Computed values

[r2SCAN] Sr4Re7O28Cl (#1): average sound velocity vm = 1.45 km/s, maximum sound velocity over all directions = 3.16 km/s, speed of the slowest acoustic mode in its slowest direction = 0.83 km/s, polycrystalline acoustic impedance = 10.8 MRayl, amorphous limit of the lattice thermal conductivity at 300 K from the Cahill model = 0.38 W/m·K
[PBE] filled skutterudite BaPt4Ge12 (remark: metallic, and in good metals electrons carry most of the heat): average sound velocity vm = 1.37 km/s, maximum sound velocity over all directions = 4.01 km/s, speed of the slowest acoustic mode in its slowest direction = 0.91 km/s, polycrystalline acoustic impedance = 31.6 MRayl, amorphous limit of the lattice thermal conductivity at 300 K from the Cahill model = 0.44 W/m·K
[r²SCAN+rVV10] Mg3ZrHg5 (I4mm) (remark: metallic, and in good metals electrons carry most of the heat): average sound velocity vm = 1.64 km/s, maximum sound velocity over all directions = 3.28 km/s, speed of the slowest acoustic mode in its slowest direction = 1.07 km/s, polycrystalline acoustic impedance = 32.6 MRayl, amorphous limit of the lattice thermal conductivity at 300 K from the Cahill model = 0.43 W/m·K
[r2SCAN] La2O2Te (I4/mmm): average sound velocity vm = 2.57 km/s, maximum sound velocity over all directions = 4.92 km/s, speed of the slowest acoustic mode in its slowest direction = 1.84 km/s, polycrystalline acoustic impedance = 27.9 MRayl, amorphous limit of the lattice thermal conductivity at 300 K from the Cahill model = 0.59 W/m·K
[r2SCAN] lithium metathiogermanate (#36): average sound velocity vm = 2.87 km/s, maximum sound velocity over all directions = 5.88 km/s, speed of the slowest acoustic mode in its slowest direction = 2.21 km/s, polycrystalline acoustic impedance = 12.3 MRayl, amorphous limit of the lattice thermal conductivity at 300 K from the Cahill model = 0.70 W/m·K
[r²SCAN+rVV10] Ca3Mg2Cu2As4 (#164): average sound velocity vm = 3.63 km/s, maximum sound velocity over all directions = 5.88 km/s, speed of the slowest acoustic mode in its slowest direction = 3.17 km/s, polycrystalline acoustic impedance = 23.3 MRayl, amorphous limit of the lattice thermal conductivity at 300 K from the Cahill model = 0.80 W/m·K
[r2SCAN] Y3PaC2H4 (#164) (remark: metallic, and in good metals electrons carry most of the heat): average sound velocity vm = 3.75 km/s, maximum sound velocity over all directions = 6.05 km/s, speed of the slowest acoustic mode in its slowest direction = 3.13 km/s, polycrystalline acoustic impedance = 37.1 MRayl, amorphous limit of the lattice thermal conductivity at 300 K from the Cahill model = 1.06 W/m·K
[r2SCAN] MgBe2V2O8 (#147): average sound velocity vm = 4.73 km/s, maximum sound velocity over all directions = 8.33 km/s, speed of the slowest acoustic mode in its slowest direction = 3.53 km/s, polycrystalline acoustic impedance = 24.7 MRayl, amorphous limit of the lattice thermal conductivity at 300 K from the Cahill model = 1.40 W/m·K
[r2SCAN] CoPS (Pmn21): average sound velocity vm = 5.50 km/s, maximum sound velocity over all directions = 8.97 km/s, speed of the slowest acoustic mode in its slowest direction = 4.25 km/s, polycrystalline acoustic impedance = 40.5 MRayl, amorphous limit of the lattice thermal conductivity at 300 K from the Cahill model = 1.36 W/m·K
[r2SCAN] ScRu2Sb (#225) (remark: metallic, and in good metals electrons carry most of the heat): average sound velocity vm = 3.85 km/s, maximum sound velocity over all directions = 6.15 km/s, speed of the slowest acoustic mode in its slowest direction = 3.39 km/s, polycrystalline acoustic impedance = 58.1 MRayl, amorphous limit of the lattice thermal conductivity at 300 K from the Cahill model = 0.99 W/m·K
[r2SCAN] yttria (#167): average sound velocity vm = 4.01 km/s, maximum sound velocity over all directions = 7.30 km/s, speed of the slowest acoustic mode in its slowest direction = 3.40 km/s, polycrystalline acoustic impedance = 34.9 MRayl, amorphous limit of the lattice thermal conductivity at 300 K from the Cahill model = 1.09 W/m·K
[r2SCAN] pyrochlore sodium antimonate: average sound velocity vm = 4.63 km/s, maximum sound velocity over all directions = 7.26 km/s, speed of the slowest acoustic mode in its slowest direction = 3.88 km/s, polycrystalline acoustic impedance = 33.6 MRayl, amorphous limit of the lattice thermal conductivity at 300 K from the Cahill model = 1.23 W/m·K